DFT results

Crystal	Symmetry	System	Functional	Remark	Result
silicon (Si)	-	lithium-zinc pair (Li<sub>i</sub>–Zn<sub>Si</sub>), charge -1, C3v symmetry	RPBE at r2SCAN's lattice	-	Li–Zn bond length at the defect (64-site supercell, single k-point) 2.349 angstrom
AlN(10-10), starting from the clean surface, with 2.2 N per nm² each exchanged for 3 F	-	reaction N(surface) + 3 HF(g) → 3 F(surface) + NH3(g), 0.93 nm² cell	HSE06//r2SCAN+rVV10	not checked against measurements	ΔE<sub>r</sub> averaged over coverage from 0 to this value -6.20 eV; mean ΔE<sub>rxn</sub> from 1.1 nm⁻² up to this coverage -5.75 eV
2H-WSe<sub>2</sub> (space group P63/mmc) with Nb replacing 3.12% of the W atoms (5.0×10²⁰ cm⁻³)	-	bulk layered crystal, periodic array of neutral dopants, at the undoped r2SCAN+rVV10 lattice, no spin-orbit coupling	r2SCAN on r2SCAN+rVV10 geometries	the same calculation in HSE06 missed its lab check; the sampled k-points may miss some valleys	optical mass of the pristine host at the same hole density with compensating jellium 0.889 m_0; unscreened plasma energy of the undoped host at the same hole concentration with a jellium background 0.884 eV
cubic molybdenum (Mo)	Im-3m	freestanding (100) thin film (t = 0.63 nm), 4 atomic layers, 300 K, current along [011]	r²SCAN	not checked against measurements; magnetic here, unlike the bulk, perhaps spuriously; functionals differ widely on its moments	ballistic Landauer conductance per unit width at μ − E<sub>F</sub> = -0.2 eV 10.2 G₀/nm; ballistic Landauer conductance per unit width at μ − E<sub>F</sub> = -0.1 eV 9.42 G₀/nm; ballistic Landauer conductance per unit width at μ − E<sub>F</sub> = +0.1 eV 8.45 G₀/nm; ballistic Landauer conductance per unit width at μ − E<sub>F</sub> = +0.2 eV 7.81 G₀/nm
elementary step CHCC* → CH* + C2* on CoSi(100) with mixed Co/Si termination	-	-	optB88-vdW//rev-vdW-DF2	not checked against measurements	energy of reaction with all species adsorbed separately 0.51 eV
InGaZnO<sub>4</sub> (amorphous, quench rate = 270 K/ps)	-	O atom (bonded to 3 In and 1 Zn; 3.60 Å from the defect) at an O vacancy holding one H (charge +1; as H on metal; the missing O was bonded to 2 In and 2 Zn; nearest metals Zn at 1.7 Å, Zn at 2.0 Å, In at 2.1 Å, In at 3.0 Å and In at 3.5 Å)	r²SCAN	such values missed their lab check; a learned potential made the glass	¹⁷O QCC (C_Q) 3.42 MHz; η (EFG) 0.86
Y on the Hf sublattice paired with a missing O atom at the 180° ferroelectric domain wall on (010) in polar orthorhombic (Pca2₁) HfO<sub>2</sub>	-	with the tetragonal pattern kept and the polar layers in register, charge +1, defect at (0, 0, 0) and (0.25, -0.25, 0.25) of the non-polar parent's cell, 3-fold O site, one defect per 53 Å² of wall, wall moving with oxygen staying in its cation tetrahedron	PBEsol on r2SCAN+rVV10 geometries	not checked against measurements	E<sub>b</sub> of the pristine domain wall (same wall area) 0.234 eV
indium phosphide (InP)	-	sodium diffusing interstitially, path: the lowest for long-range travel, charge +1	PBEsol	-	activation energy for migration 0.84 eV
methyl-terminated amorphous SiO<sub>2</sub> with residual OH (2.8 Si-CH<sub>3</sub> and 1.4 OH per nm²), a model of SiOCH	-	dicarbonyl(cyclopentadienyl)(ethyl)ruthenium adsorbed on a full inhibitor layer of acetic acid (bound by AcOH + OH* → C2H3O2* + H2O; 0.7 per nm²), 1.45 nm² cell	transition-state theory on HSE06-D3(BJ)//r2SCAN+rVV10	not checked against measurements; one patch of a glass that a learned potential made; the slab may have a lower form; with estimated vibrations	common logarithm of k<sub>des</sub> in s⁻¹ for the molecularly adsorbed species leaving intact at 150 °C 11.3; common logarithm of k<sub>des</sub> in s⁻¹ for the molecularly adsorbed species leaving intact at 250 °C 12.6
gaseous Zr(OtBu)	-	name: (tert-butoxo)zirconium	ωB97M-V//ωB97X-D3(BJ)	-	ΔE<sub>el</sub>(doublet → quartet) 0.42 eV
bare Ru(0001) versus amorphous Si3N4 with 4.3 NH2 and 4.3 NH per nm²	-	initial uptake of tricarbonyl(2,3-dimethylbutadiene)ruthenium after the inhibitor acetic acid (100 Pa; a layer with a one-molecule gap in each cell wherever it stays), precursor at 10 Pa	transition-state theory on r2SCAN+rVV10 (no better than guessing on published processes)	this method missed its lab check on sticking probabilities; first steps on ideal surfaces, not a film's selectivity; one patch of a glass that a learned potential made; the limits are for a further step that takes 1 s or no time; the slab has a lower form; this approach missed its lab check on selectivity; uptake on Ru(0001) is rough; uptake on Si3N4 is rough	lower estimate of log10 of the relative uptake rate, Ru(0001) vs. Si<sub>3</sub>N<sub>4</sub>, at T = 150 °C -6.4; lower estimate of log10 of the relative uptake rate, Ru(0001) vs. Si<sub>3</sub>N<sub>4</sub>, at T = 250 °C -5.2; upper limit of log10(R_Ru(0001)/R_Si<sub>3</sub>N<sub>4</sub>) for uptake at 150 °C -5.0; upper limit of log10(R_Ru(0001)/R_Si<sub>3</sub>N<sub>4</sub>) for uptake at 250 °C -4.2
gallium arsenide (GaAs)	-	nitrogen in an interstitial position (N<sub>i</sub>), charge 0, spin 1/2, about C2v symmetry, nucleus: Ga with 1 N at 1.92 Å and 3 As at 2.42 to 2.56 Å, 3.01 Å from the atom with the most spin, mean of 2 alike	PBEsol on HSE06 geometries	-	atomic spin population (Voronoi partitioning) 0.016 electrons
gas-phase reaction GaMe2(OiPr) → GaHMe2 + Me2CO	-	-	CCSD(T)//PBE0-D3(BJ)	not checked against measurements	enthalpy of reaction at 298 K 125.7 kJ/mol
β-Si<sub>3</sub>N<sub>4</sub>(0001) with 6.0 NH<sub>2</sub>/nm² and 6.0 NH/nm²	-	band of the antisymmetric Si-C stretch of CH3 bonded to Si (mixed with the rock of CH3 bonded to Si; one mode per cell) at the reacting site after the step N-H* + SiMe3Cl → N-SiMe3* + HCl, 1.5 nm² cell	PBEsol	such values missed their lab check in r2SCAN+rVV10; the product may have lower forms	harmonic vibrational wavenumber ν̃ 657 cm^-1
hydrogenated amorphous SiC with 42 atomic percent hydrogen (simulated as Si<sub>40</sub>C<sub>44</sub>H<sub>60</sub>)	-	one HF molecule, at one cell's bottleneck, centred 1.34 Å from the nearest atom of the undisturbed glass, closest contact H to H 1.24 Å	transition-state theory on r2SCAN+rVV10	not checked against measurements; the glass is a bond-switching model; may hold only below about 10^4 Pa; uncertain by an order of magnitude or more; a real film may be far more permeable	log10 of that cell's dilute-gas permeability in mol/(m s Pa) at 25 °C -17.1
gaseous GaH(OH2)	-	name: aquahydridogallium	B2GP-PLYP-D3(BJ)//ωB97X-D3(BJ)	not checked against measurements	vertical ionisation energy (VIE) 7.61 eV; AIE 7.27 eV; EA (adiabatic, anion made up of loosely associated fragments) 0.23 eV; vertical photodetachment energy of the anion (loosely associated fragments) 0.48 eV
uncovered Cu(111) surface	-	etch step HBr(g) → Br (on 3 Cu) + H (on 3 Cu) (HBr breaking its H-Br bond), 0.88 nm² cell	r2SCAN+rVV10	not checked against measurements; the saddle covers only part of the step	forward barrier measured from an intermediate 0.15 eV; saddle-point energy relative to the separated reactants -1.85 eV; E<sub>a</sub>,rev 0.14 eV; largest cumulative energy rise between any state and a later one on the reaction pathway 0.15 eV
aqueous reaction of H<sub>3</sub>PO<sub>4</sub> with Sn(OH)<sub>3</sub>-NHSn(OH)<sub>3</sub> (a model cluster for the oxidised surface of tin nitride) that breaks the Sn–N bond	-	3 further explicit waters, etchant at 1 mol/L, a path on which the metal first binds the new group	r2SCAN-D4/SMD//B3LYP-D4	this method missed its lab check; no saddle was found, so a constrained structure stands in for it; includes the metal's uptake of water; the metal may hold too few waters; forms with a further bridge, which can be much lower, were left out	Gibbs energy of the Sn–N cleavage transition state (TS2) at 25 °C measured from the reactants at infinite separation -73.9 kJ/mol
cyclo[C(CHCH<sub>3</sub>)CHCHCHCH] on Ni-terminated δ-Ni<sub>2</sub>Si(100) (axes b < a < c)	-	-	RPBE//rev-vdW-DF2	the same calculation in rev-vdW-DF2 missed its lab check on binding energies	harmonic ΔG<sub>ads</sub> at 200 °C, 10 Pa 0.29 eV; harmonic ΔG<sub>ads</sub> at 300 °C, 10 Pa 0.58 eV; harmonic ΔG<sub>ads</sub> at 400 °C, 10 Pa 0.87 eV
4H-SiC(0001), with one OH on each top Si atom	-	reaction O-H* + MoO2Cl2 → O-MoO2Cl* + HCl (first ligand exchange), 0.98 nm² cell	RPBE//r2SCAN+rVV10	r2SCAN+rVV10 missed its lab check on barriers; a higher saddle may lie on the way; on the hexagonally stacked one of this polytype's two terraces	energy barrier measured from the adsorbed state 1.30 eV; ΔE<sub>TS</sub> with reactants at infinite separation as reference 1.57 eV; ΔE‡_rev (adsorbed products) 0.84 eV; overall energy barrier including desorption (largest rise from any state to a later one) 1.57 eV
exchange reaction C<sub>3</sub>H<sub>6</sub>O<sub>3</sub> + [SiO(OH)<sub>3</sub>]⁻ ⇌ H<sub>2</sub>O + [Si(C<sub>3</sub>H<sub>4</sub>O<sub>3</sub>)(OH)<sub>3</sub>]⁻ in aq. solution	-	ligand, in any protonation state: L-lactate	PBE0-D3(BJ)/SMD//B3LYP-D4 with no outer waters	not checked against measurements, and ωB97M-V/SMD's mean absolute error on binding constants is 8.1 log units	log_10 K (25 °C) 9.9
t-ZrO<sub>2</sub>:Gd (P42/nmc) with 6.25% Gd on the cation sublattice and 1.56% charge-compensating V_O on the O sublattice	-	clamped to the polar phase's (001) plane at 0% biaxial strain, in its own lowest orientation, one quasi-random Zr30Gd2O63 cell	r2SCAN+rVV10	-	crystal density 6.154 g/cm3; effective polar phonon frequency ω<sub>eff</sub> 208 cm^-1
N-doped (11-22)[1-100] symmetric tilt GB in hcp Ru	-	one solute atom per 0.95 nm²	r²SCAN	not checked against measurements; the host has moments that may be an artifact	surface segregation energy from an interstitial site in bulk Ru, solute at its most stable site on either fracture surface (negative if bound) -2.80 eV
an O vacancy near the interface of SiO2 on Si(001) (model 2)	-	1.4 Å into the Si from interface 1, total charge 0, reaction: Si-Si + H2 → Si-H + H-Si	HISS	one path at one site in one model; may include a change elsewhere in the stack; not checked against measurements	activation energy of the reverse reaction 2.16 eV